oxidative attack of H<sub>2</sub>O<sub>2</sub> together with NH<sub>3</sub> on the Si–Si bond of the silicon model cluster Si(OH)<sub>3</sub>-SiH<sub>3</sub> in water, 3 additional explicit water molecules, 1 M preassociated etchant, stepwise oxidation by ωB97M-V/SMD//B3LYP-D4 (remark: this method missed its lab check) → ΔG<sub>RC</sub> relative to isolated reactants (T = 25 °C) 24.7 kJ mol⁻¹, ΔG of TS1 for Si-O bond formation at 25 °C with respect to the separate reactants 47.0 kJ mol⁻¹, relative Gibbs energy of the intermediate adduct (25 °C, separated reactants taken as zero) 31.3 kJ mol⁻¹, Gibbs energy at 25 °C of the second activated complex (formation of Si–O, scission of Si–Si and O–O, transfer of hydrogen) taking the separated reactants as zero 55.9 kJ mol⁻¹, free energy of the product complex with respect to the isolated reactants at 25 °C -526.6 kJ mol⁻¹